Formula, Space group, Case, Functional, Remark, Largest ratio of power factor to scattering time at 300 K with a thermopower of at least 100 μV/K in magnitude [×10¹⁰ W/(m K² s)]
ScNbS4, "C2/m, no. 12", electron carriers, r2SCAN+SOC, "The undoped crystal's own electrons and holes change the coefficient by 10 μV/K or more up to 10¹⁹ per cm³ at 300 K, up to 10²⁰ at 600 K and up to 10²⁰ at 900 K, and the second set's often at heavier doping and lower temperature too. Those values hang on the gap, and on giving electrons and holes the same relaxation time. r2SCAN usually makes a gap too narrow. HSE06 gives these bands a gap of 0.32 eV", 10